formula  space group  method  result
RhAgP₂Se₆  #163  an optimally tuned hybrid (PBE-based, with a spin-orbit correction)  theoretical E_g^dir − E_g (optimally tuned hybrid) 0.08 eV
RhCs₂H₅  #123  r²SCAN  atomic volume 20.1 Å^3/atom
Al₂CoCr₂Si₄  #139  r²SCAN  magnetization M 0.11 Bohr magnetons per atom
Co3PdH  Pm-3m  GGA-PBE  formation energy per atom 0.07 eV/atom
Ga₂Ru₃W  #139  r²SCAN  theoretical energy gap 0.00 eV
RhLaGe  #62  r²SCAN  atomic volume 20.4 Å^3/atom
MnNiLi₂O₄  #74  r²SCAN  formation energy per atom -1.95 eV/atom
UAlBa₂O₆  #225  r²SCAN+U  magnetization M 0.00 Bohr magnetons per atom
Ti₂B₅  #12  GGA-PBE  atomic volume 8.3 Å^3/atom
Al₄Co₄Fe₅Ti₃  #215  r²SCAN  mass per unit volume 6.76 g/cm^3; formation energy with respect to competing phases 66 meV per atom; cohesive energy per atom 4.78 eV/atom; electronic density of states at the Fermi level N(E_F) 0.18 per eV per atom
SnP₄F₂  #6  optB86b-vdW  mass per unit volume 3.51 g/cm^3; formation energy with respect to competing phases 78 meV per atom
Z-phase TaCrN  #129  GGA-PBE  K_0 299 GPa
Si2H5Cl2  P1  r²SCAN+D4  formation energy per atom -0.40 eV/atom
MnMgPF  #129  r²SCAN  max. atomic moment 3.60 μ_B; saturation magnetization 0.00 T; magnitude of the spin polarization at the Fermi level 0.0 %; energetic preference for ferromagnetism over the lowest-lying alternative ordering -543 meV per magnetic atom
Sn₄Rh  #166  r²SCAN  atomic volume 24.3 Å^3/atom
Sn₂Pt₅Lu₃  #194  r²SCAN  atomic volume 19.5 Å^3/atom